{"formula": "NaSnIrH6", "sg": "P3m1", "xc": "r2SCAN", "average volume per atom [Å³ per atom]": 11.4}
{"formula": "BaCu4Sb2", "sg": "Cmmm", "xc": "MACE-MPA-0 (machine-learned potential)", "average volume per atom [Å³ per atom]": 21.9}